Computed values

- tetragonal Th₅SbTe₄ (I4/m, No. 87), compare: mixture: LDA V_LDA 30.02 Å3/atom, LDA formation energy -1.030 eV atom⁻¹